Simulation summary

Within r2SCAN, GaAl2PAs2 [I-4m2] (remark: doubtful) is found to have a conduction-band effective mass of 0.23 m₀.
HfWO5 [Pmc21] was studied in PBE+U, where its conduction-band effective mass equals 1.79 m₀.